DFT results

At the HSE06 level, Mg3 N8 W4 Zn1 (No. 12) (remark: doubtful: it includes the strain energy of another functional's geometry) shows an E_mix (ref. MgWN2 and ZnWN2, both P63/mmc) of -1.308 meV atom⁻¹.